Calculated properties

Formula; Space group; Method; Elastic constant C44 [GPa]; Poisson's ratio (Hill average); Longitudinal speed of sound in a polycrystal [km/s]; Transverse speed of sound in a polycrystal [km/s]; Elastic Debye temperature [K]
hexagonal FeHf2N; P63/mmc; PET-OMat-S (machine-learned potential); 69.19; 0.276; 4.577; 2.547; 346.9
Nb2MoCo6Al3; P4/mmm; MACE-MPA-0 (machine-learned potential); 101.6; 0.302; 6.662; 3.548; 505.0